{"formula": "S-decorated V_O near the interface between the (100) face of orthorhombic Hf0.5Zr0.5O2 and amorphous SiO2", "case": "in o-Hf0.5Zr0.5O2, 0.7 Å away from interface 1", "xc": "DFT-r2SCAN", "remark": "one site in one model; shallow levels aren't counted; the defect moves or rebonds away from this site; includes a wider rearrangement of the stack; a more oxidized form may be more stable", "stable charge with the Fermi level at the VBM of orthorhombic Hf0.5Zr0.5O2 [e]": 6, "stable charge with the Fermi level at the CBM of orthorhombic Hf0.5Zr0.5O2 [e]": 0.00}